Computed values

formula  symmetry  theory  stiffness matrix element C44 [GPa]  stiffness matrix element C55 [GPa]  stiffness matrix element C66 [GPa]  stiffness matrix element C15 [GPa]  stiffness matrix element C25 [GPa]  stiffness matrix element C35 [GPa]
AlSr2NaP3  C2/m, No. 12  r²SCAN  32.1  33.3  31.7  -0.3  1.9  1.0